First-principles data

Na2Te5 (C2/m) by PET-MAD-S 1.6 (machine-learned potential) -> enthalpy of formation -0.49 eV atom⁻¹
D022 NbAl3 (I4/mmm, No. 139) by HSE06 (remark: doubtful: it includes the strain energy of another functional's geometry) -> enthalpy of formation -0.53 eV atom⁻¹
ZrTa2VS8 (P2/m, No. 10) by r2SCAN+D3(BJ) -> enthalpy of formation -1.37 eV atom⁻¹
Zn2Al3 (P-3m1, No. 164) by RPA@r2SCAN -> enthalpy of formation 0.16 eV atom⁻¹
AlYAg2 (Fm-3m, No. 225) by PET-OMAD-S (machine-learned potential) -> enthalpy of formation -0.36 eV atom⁻¹
Ag2B (P63/mmc, No. 194) by r2SCAN-L -> enthalpy of formation 0.78 eV atom⁻¹
V3WSi2C6 (P3m1, No. 156) by BEEF-vdW -> enthalpy of formation 0.15 eV atom⁻¹
Nb2MoWO10 (P-4m2) by mBEEF (remark: doubtful: it includes the strain energy of another functional's geometry) -> enthalpy of formation -2.51 eV atom⁻¹